Simulation summary

* Cs₂SbHCl₆ (space group Cm, #8): r2SCAN+rVV10 nearest-neighbour H–Cl distance 1.50 Å, nearest-neighbour Sb–Cl distance 2.44 Å, nearest-neighbour Cs–Cl distance 3.60 Å